Crystal	System	Functional	Remark	Result
unmodified platinum (111)	ordered monolayer of the amine C12H27N (R-NH2 → RNH2*, R = dodecyl)	r²SCAN+rVV10 on rev-vdW-DF2 geometries	this kind of calculation missed its lab check	optimal packing density among 3.75, 4.28 and 5 (lowest energy per molecule) 3.75 molecules/nm²
bare (0001) surface of α-Al2O3	ordered monolayer of the phosphonic acid C7H9O3P (R-PO(OH)2 → RPO3H* + H*, R = benzyl, H* on a surface anion)	optB88-vdW on rev-vdW-DF2 geometries	this kind of calculation missed its lab check; at one density or more, protons moved, so the layer isn't quite the equation's product; at one density or more, the molecules pull a cation off the surface, and may etch it; at one density or more, includes a rearrangement of the surface	optimal packing density among 2.56, 3.41 and 5.11 (lowest energy per molecule) 2.56 molecules/nm²
bare Al(111)	ordered monolayer of the alkyne C20H38 (R-C≡CH → RCC* + ½ H2, R = octadecyl)	r²SCAN+rVV10 on rev-vdW-DF2 geometries	this kind of calculation missed its lab check	optimal packing density among 3.63, 4.15 and 4.84 (lowest energy per molecule) 4.15 molecules/nm²